| crystal | space group | case | lab value | functional | remark | result |
|---|---|---|---|---|---|---|
| CuAu-ordered Al0.5Ga0.5As | P-4m2 | -3% biaxial strain parallel to (110) | - | GFN1-xTB (tight binding) | - | E_strain 11.59 meV per atom; mean biaxial stress (tension positive) -2.845 GPa |
| NaScZn4P4 | P2/m | - | - | GGA-PBEsol | - | wavenumber of the lowest-lying optical phonon at the Brillouin zone centre (negative if imaginary) 81.87 1/cm |
| Ta3MoO6 | R3 | - | - | r2SCAN meta-GGA | - | D(E) averaged from about 0.2 eV below to about 0.2 eV above EF 0.541 states/eV per atom |
| cupric oxide | P63/mmc | pressure: 2.5 GPa | - | GGA-PBEsol | doubtful | lattice parameter along the a axis 3.166 Å; length of lattice vector c 16.18 Å; average nearest-neighbor distance 1.829 Å |
| BaV2O4 | Pca21 | - | - | PBE+U | - | lattice parameter along the a axis 12.92 Å; lattice constant b 5.123 Å; length of lattice vector c 5.839 Å |
| RuCo3 | C2/m | - | - | PET-OMat-S (machine-learned potential) | - | compression modulus 144 GPa |
| NaBiS2 | R-3m | +3% uniaxial strain along [11-20], other dimensions held | - | r2SCAN meta-GGA | - | E_strain 6.062 meV per atom; uniaxial stress σ (positive in tension) 2.636 GPa |
| MnCo2Ge | Fm-3m | - | saturation moment per atom 1.21 μB (L2_1) | r2SCAN meta-GGA | - | total magnetic moment per atom 1.26 μ_B/atom |